DFT results

When RbPbCrCl$_6$ in P312 is calculated with r2SCAN+U+rVV10, the average spin moment per Cr atom including induced moments is 3 μB.
We ran r2SCAN+U on corkite (PbFe$_3$(PO$_4$)(SO$_4$)(OH)$_6$) and found that its average spin moment per Fe atom including induced moments is 5 μB.